According to DFT (r2SCAN), La3NiInS7 [P6_3] has a rigidity modulus of 25 GPa and an elastic modulus (E) of 65 GPa.

At the DFT (r2SCAN) level, Bi2O3 [P62] shows a density of 6.97 g/cc, an E_compound − E_competing phases of 174 meV/atom and a cohesive energy of 3.73 eV atom⁻¹. In experiments on Bi2O3 (P21/c), the cohesive energy is 3.61 eV per atom (heats of formation). In experiments on Bi2O3 (α (bismite), P21/c), the density is 9.371 g/cm³ (298 K, X-ray density).

At the DFT (r2SCAN) level, the (010) surface plane of Mo2N3 [Cmc2_1] (remark: perhaps lowered by a distortion) shows a surface formation energy of 1.03 J m⁻².

According to r²SCAN+rVV10, Cs3YBi2Se6 [C2/m] has a density of 5.78 g/cc, an E_compound − E_competing phases of -1 meV/atom and a cohesive energy of 3.63 eV atom⁻¹.

According to a test of r²SCAN+U's magnetic order (no splitting calculated), CuPdO2 [I4_1/amd] (remark: not an altermagnet) has a mean AM spin splitting at the HSE06 level of 0.000 eV.

At the r²SCAN+rVV10 level, BiInNbTe5 [P3] (remark: the magnetic order is undecided) shows a net magnetic moment μ of 0.04 Bohr magnetons per atom.

According to DFT (r2SCAN), In2IrO5 [P2_1/c] (remark: the magnetic order is undecided) has a highest magnetic moment on any atom of 0.45 Bohr magnetons, a magnetisation μ0M of 0.13 T, a Fermi-level spin polarization magnitude of 99 % and a lowest energy among non-FM spin configurations, referenced to FM of 0.0 meV per magnetic atom.

According to r²SCAN+rVV10, MgGeBi2 [P-3m1] has a cell volume per atom of 32.5 Å³ per atom.